Calculated properties

PbRu2S6 (space group P-31m) was studied in DFT (r2SCAN), where its lattice constant a equals 6.540 Å, its lattice constant c equals 4.582 Å, its density equals 5.888 g/cm³ and its mean distance to the nearest neighbour equals 2.417 Å.

Within hybrid DFT (HSE06), tetragonal Ag2Li2TiS4 (space group I-42m, #121) is found to have a lattice constant a of 5.917 Å, a lattice constant c of 10.95 Å, a density of 3.515 g/cm³, a mean distance to the nearest neighbour of 2.371 Å, a shortest distance from Ti to its first shell of neighbours of 2.256 Å and a longest distance from Ti to its first shell of neighbours of 2.256 Å.

Within SevenNet-l3i5 (machine-learned potential), trigonal Hf2Zr3N4 (space group P-3m1, #164) (-1.5% biaxial strain parallel to (0001)) is found to have an energy relative to the unstrained cell of 7.607 meV/atom and a mean in-plane stress, positive in tension of -6.127 GPa.

Within DFT-PBEsol, HfZrTiSe6 (space group Cm) is found to have a theoretical band gap of 0.0 eV.

Within HSE12, hexagonal NbAlCo (space group P6_3/mmc, #194) (remark: doubtful: a missing or small moment may come from starting with too little spin, or none) is found to have a bulk modulus of 203 GPa.

C16H11ClO (space group P1) was studied in PBEsol0, where its theoretical band gap equals 3.8 eV.

Within rev-vdW-DF2, monoclinic InSbSe (space group Cm, #8) is found to have a formation energy of -0.3 eV per atom.

Within DFT-PBEsol, CsBrF2 (space group R-3m) is found to have a volume of 31 Å³ per atom.

cubic C4H12Br4FeAs (space group F-43m, #216) was studied in rVV10, where its theoretical band gap equals 1.0 eV.

hexagonal PdCo3 (space group P6_3/mmc, #194) (magnetic configuration: parallel) was studied in DFT (LDA), where its theoretical band gap equals 0.0 eV.

Within vdW-DF-C09, hexagonal CuZn2Ge (space group P6_3/mmc, #194) is found to have a theoretical band gap of 0.0 eV.

monoclinic MnO4 (space group P2/m, #10) (non-spin-polarized) was studied in r²SCAN+D3(BJ), where its density of states within about 0.4 eV of the Fermi level equals 0.601 states/eV per atom.